Calculated properties

| Crystal | Symmetry | Case | Functional | Remark | Result |
|---|---|---|---|---|---|
| underdense amorphous InGaZnO$_{4}$ of density 4.75 g/cm³ | - | O atom (bonded to 3 In and 1 Zn at 2.07 to 2.45 Å), defect-free, quenched sample 8 | r2SCAN with semicore states | such values missed their lab check; a learned potential made the glass | ¹⁷O quadrupole coupling C_Q (eQV_zz/h) 2.62 MHz |
| gaseous AlMe2F | - | - | PBE0-D3(BJ) | - | r(Al-C) between the central atom and the ligand 1.942 Å; r(Al-F) between the central atom and the ligand 1.659 Å; IAO atomic charge at the Al centre 1.38 e; q(Al) of the central atom from Bader analysis 2.37 e |
| reaction 1/3 Ru3(CO)12(g) → Ru(s) + 4 CO(g) | - | - | r2SCAN+rVV10//rev-vdW-DF2 | this method missed its lab check, putting depositions too far uphill | ΔE$_{el}$ for the reaction 3.44 eV; thermodynamic driving force as ΔG of reaction at 200 °C, each gas at 1 bar 0.64 eV; thermodynamic driving force as ΔG of reaction at 300 °C, each gas at 1 bar 0.11 eV; thermodynamic driving force as ΔG of reaction at 400 °C, each gas at 1 bar -0.41 eV |
| amorphous Si2N2O | - | one H2O molecule, at one cell's lowest site, centred 2.05 Å from the nearest atom of the undisturbed glass, closest contact O to Si 1.91 Å | r2SCAN on r2SCAN+rVV10 geometries | not checked against measurements; a learned potential made the glass; for the intact gas, which may also react with the glass | energy of solution from the gas phase (negative if energetically favourable) -0.43 eV |
| rock-salt MgO supercell with 1 of its 16 Mg atoms replaced by Be | - | (001) film at +2% biaxial strain, space group Cm, pseudocubic axes a ≤ b | DFT-PBEsol | not checked against measurements | a-axis lattice constant 4.281 Å; unit cell parameter b 4.281 Å; cell parameter along the c axis 4.145 Å; cell volume per formula unit 18.99 Å^3; maximum deviation of the cell angles from 90° 0.2 ° |
| amorphous In-Ga oxide (In:Ga = 1:5) | - | O atom (bonded to 3 Ga; 3.80 Å from the defect) at interstitial H (charge +1; as a hydroxyl; nearest metals Ga at 2.4 Å, Ga at 2.6 Å, In at 2.7 Å, Ga at 2.9 Å and Ga at 3.6 Å) | DFT-r2SCAN | such values missed their lab check; a learned potential made the glass | ¹⁷O quadrupole coupling C_Q (eQV_zz/h) 4.86 MHz; η$_{Q}$ 0.67 |
| the aqueous oxidation of the In-As bond of In(OH)2(H2O)-AsH2 (a cluster model of InAs) by Cl2 | - | 3 further explicit waters, etchant at 1 mol/L, multistep oxidation | r2SCAN-D4/SMD//B3LYP-D4 | this method missed its lab check; the metal has fewer neighbors than in many solids, so may react far more easily than its film; the metal may hold too few waters; ωB97M-V's barriers on metals are below measured ones | ΔG‡(25 °C, largest rise from reactants or any earlier minimum) 7.0 kJ mol⁻¹; base-10 logarithm of the per-bond Eyring rate in s⁻¹ at 25 °C and an etchant concentration of 1 mol L⁻¹ 11.6 |
| hydroxylated m-ZrO$_{2}$(-111), bridging OH coverage 4.5 nm⁻² | - | reaction O-H* + MoCl5 → O-MoCl4* + HCl at a full inhibitor layer of acetic acid (bound by AcOH + OH* → C2H3O2* + H2O; 4.5 per nm²), less one molecule per cell,, 1.33 nm² cell | HSE06-D3(BJ)//r2SCAN+rVV10 | not checked against measurements | ΔE$_{rxn}$ (separated reactants → adsorbed products) -1.81 eV; net reaction energy with reactants and products at infinite separation -1.42 eV |
| the reaction HCl* + O* → OH* + Cl* on Si-terminated NiSi2(111) | - | - | harmonic transition-state theory on r2SCAN+rVV10//rev-vdW-DF2 | the same calculation in rev-vdW-DF2 missed its lab check on barriers; the path may rise further; only an estimate, as no saddle converged | log10 of the site-normalized forward rate constant in s⁻¹ at unit coverages, 200 °C 11.4; log10 of the site-normalized forward rate constant in s⁻¹ at unit coverages, 300 °C 11.5; log10 of the site-normalized forward rate constant in s⁻¹ at unit coverages, 400 °C 11.7; log10 of the backward rate constant in site⁻¹ s⁻¹ at 300 °C and unit coverages -8.2 |
| ZrSiO$_{4}$ | I4$_{1}$/amd | interstitial Li atom (Li$_{i}$) | DD-RSH-CAM | - | shortest Li–O separation, defect charge +1 1.81 Å; shortest Li–O separation, defect charge 0 1.82 Å |
| neutral In atom interacting with a neutral Sn atom in vacuum | - | lowest electronic state found, relative to the separate atoms | scalar-relativistic LDA | not checked against measurements | interaction potential at an internuclear distance of 0.8 Å 682.4 eV; interaction potential at an internuclear distance of 0.9 Å 433.3 eV; interaction potential at an internuclear distance of 1 Å 278.3 eV; interaction potential at an internuclear distance of 1.1 Å 178.2 eV; interaction potential at an internuclear distance of 1.2 Å 113.8 eV; interaction potential at an internuclear distance of 1.3 Å 72.60 eV |
| the reaction CHOH* → HCO* + H* on Co/Si-terminated CoSi(100) | - | - | harmonic transition-state theory on rev-vdW-DF2 | this method missed its lab check on barriers | decadic logarithm of the forward rate coefficient in s⁻¹ at 200 °C 10.4; decadic logarithm of the forward rate coefficient in s⁻¹ at 300 °C 10.9; decadic logarithm of the forward rate coefficient in s⁻¹ at 400 °C 11.3; log10 of the backward rate constant in site⁻¹ s⁻¹ at 300 °C and unit coverages 6.4 |
| oxidative addition RhCl(PF₃)₂(g) + H₂(g) → RhH₂Cl(PF₃)₂(g) | - | - | ωB97X-D3(BJ) | - | d(H–H) of the cleaved bond in the product 1.54 Å; Mayer bond index of the former H–H bond in the product 0.10; Rh–H internuclear separation for the product's new bond 1.53 Å; Mayer bond order of the new Rh-H bond in the product 0.85; Hirshfeld charge at the Rh center of the product 0.12 e |
| wz-GaN with Hf and compensating vacancies on 12.5% and 4.17% of the cation lattice sites, respectively | - | stress-free, one quasi-random Ga40Hf6N48 cell, single domain | DFT-r2SCAN | not checked against measurements | C$_{11}$ 303 GPa; C$_{12}$ 129 GPa; C$_{13}$ 100 GPa; C$_{33}$ 292 GPa; C$_{44}$ 84 GPa |
| an isolated pair of neutral Ti and Cr atoms | - | lowest electronic state found, classical scattering by the repulsive part of the potential, by centre-of-mass energy | scalar-relativistic CCSD(T) | not checked against measurements; less sure, as one determinant describes the pair poorly | σ$_{m}$ at 100 eV 2.85 Å²; σ$_{m}$ at 300 eV 1.78 Å²; σ$_{m}$ at 1000 eV 0.980 Å²; σ$_{m}$ at 3000 eV 0.478 Å² |
| ScAl$_{7}$N$_{8}$ | Cm | P replacing Sc (P$_{Sc}$), an ordered alloy, with the pure elements as reservoirs | rev-vdW-DF2 with HSE06 band edges | not checked against measurements | formation energy with the Fermi level at midgap 2.37 eV; lowest-formation-energy charge state at midgap 2 e |
| LiIrB | Fddd | r2SCAN structure, axes a < b < c | r2SCAN + SOC | - | areal ballistic conductance for transport normal to the (001) plane 0.0849 ×10¹⁵ S/m²; areal ballistic conductance for transport normal to the (100) plane 0.114 ×10¹⁵ S/m²; areal ballistic conductance for transport normal to the (010) plane 0.140 ×10¹⁵ S/m²; areal ballistic conductance for transport normal to the (110) plane 0.131 ×10¹⁵ S/m²; areal ballistic conductance for transport normal to the (101) plane 0.120 ×10¹⁵ S/m²; areal ballistic conductance for transport normal to the (011) plane 0.128 ×10¹⁵ S/m² |
| Ti(NH$_{2}$)F$_{4}$(a) → Ti(NH)F$_{4}$(a) + H(a) on TiN(100)-N/Ti | - | - | rev-vdW-DF2 | this method puts whole depositions too far uphill | reaction energy at infinite separation of the adsorbed species 0.85 eV |
| reaction in water in which the HO$_{2}$⁻ anion oxidizes the Si–H bond of SiHF$_{2}$-H | - | 3 further explicit waters, etchant at 1 mol/L, an alternative to the lowest path found, multistep oxidation | DLPNO-CCSD(T)/CBS//B3LYP-D4 plus ωB97M-V/SMD solvation | this method missed its lab check; rough, as a constrained structure stands in for a saddle | ΔG‡(25 °C, largest rise from reactants or any earlier minimum) 80.8 kJ mol⁻¹ |
| bare W(110) | - | reaction CF3C2H4SH → C3H4F3S* + H* (by C-H scission), 1.13 nm² cell | optB88-vdW//r2SCAN+rVV10 | not checked against measurements | annealed-surface reaction energy, separated reactants to adsorbed products -2.05 eV |
| gas-phase dissociation Si(SiMe3)Cl2 → Si(SiMe3)Cl + Cl | - | - | B2GP-PLYP-D3(BJ)//ωB97X-D3(BJ) | not checked against measurements | bond dissociation energy at 0 K 3.76 eV |
| gas-phase dissociative electron attachment e⁻ + Ru(allyl)I → Ru(allyl) + I⁻ | - | - | CCSD(T)//ωB97X-D3(BJ) | not checked against measurements | reaction threshold energy from thermochemistry at 0 K 0.06 eV |
| EI fragmentation SiCl(NH$_{2}$)$_{3}$ + e⁻ → [NH$_{2}$]⁺ + SiCl(NH$_{2}$)$_{2}$ + 2e⁻ (gas phase) | - | - | PBE0-D3(BJ)//ωB97X-D3(BJ) | not checked against measurements | reaction threshold energy from thermochemistry at 0 K 15.65 eV |
| polar orthorhombic (Pca21) HfO2 | - | clamped to the polar phase's (111) plane at +3% biaxial strain, in its own lowest orientation | DFT (LDA) | not checked against measurements | total energy relative to the ferroelectric orthorhombic (Pca2_1) film 0.0 meV per formula unit |
| system of two uncharged Pd atoms in free space | - | lowest electronic state found, head-on collision, by centre-of-mass energy | scalar-relativistic LDA | not checked against measurements | minimum interatomic separation R$_{min}$ in a collision at 1 eV 1.880 Å; minimum interatomic separation R$_{min}$ in a collision at 3 eV 1.791 Å; minimum interatomic separation R$_{min}$ in a collision at 10 eV 1.622 Å; minimum interatomic separation R$_{min}$ in a collision at 30 eV 1.419 Å; minimum interatomic separation R$_{min}$ in a collision at 100 eV 1.164 Å; minimum interatomic separation R$_{min}$ in a collision at 300 eV 0.924 Å |
| a-TiO$_{2}$ with a surface OH coverage of 4.1 per nm² | - | reaction SiMe2(NMe2)2 → SiMe2(NMe2)* + NMe2* (SiMe2(NMe2)2 = bis(dimethylamino)dimethylsilane), 1.46 nm² cell | r2SCAN+rVV10 | not checked against measurements; one patch of a glass that a learned potential made | annealed-surface reaction energy, separated reactants to adsorbed products -1.43 eV |
| Si0.5Ge0.5(100)-(2×1), with one H on each dimer atom | - | reaction Si-H* + BuSH → Si-SBu* + H2 (BuSH = butanethiol), 1.22 nm² cell | rev-vdW-DF2//r2SCAN+rVV10 | not checked against measurements; one random arrangement of the alloy | ΔE$_{rxn}$ (separated reactants → adsorbed products) -0.86 eV; net reaction energy with reactants and products at infinite separation -0.81 eV; ΔE$_{des}$ (gaseous product) 0.05 eV |
| interstitial H near the interface of amorphous Al2O3 on β-Ga2O3(-201) | - | 4.0 Å into the β-Ga2O3 from interface 2, bonded to 1 O at charge +1, bonded to 2 Ga at charge -1, Fermi level at the VBM of β-Ga2O3, against H2 molecules | DFT-r2SCAN | one site in one model; not checked against measurements | E$_{form}$(q = +1) -2.34 eV; E$_{form}$(q = -1) 4.53 eV |
| gaseous VO(OiPr)⁺ | - | cation of: isopropoxooxovanadium | ωB97M-V//ωB97X-D3(BJ) | - | spin multiplicity of the lowest electronic state 2 |
| M-phase (P21/c) Hf$_{0.5}$Zr$_{0.5}$O$_{2}$ (100) film with 6 layers of metal ions and vacuum on both sides | - | Hf and Zr in alternate planes, with 1 × (O replaced by NH) on each face per 27 Å² cell | r2SCAN+rVV10 | the same calculation in HSE06 missed its lab check; sensitive to the arrangement of H; the k-mesh can miss a band edge | mean bulk-based ionization potential (IP) of the top and bottom surfaces 6.34 eV |
| NH* + O* -> OH* + N* step on the Ir(111) slab | - | - | rev-vdW-DF2 | not checked against measurements | reaction energy at infinite separation of the adsorbed species 0.46 eV |
| (0001) face of beta-Si$_{3}$N$_{4}$ bearing 6.0 NH$_{2}$ and 6.0 NH species per square nanometre | - | C atom (in C5H13O2Si; bonded to 3 H and C) of the adsorbed product of the step N-H* + Si(nPr)(OMe)3 → N-Si(nPr)(OMe)2* + MeOH, coverage 0.67 per nm² | PBEsol ΔSCF on r2SCAN+rVV10 geometries | not checked against measurements; the product may have lower forms | core-level C 1s binding-energy shift (relative to C bonded to 3 H and C in gaseous Si(nPr)(OMe)3) -1.05 eV |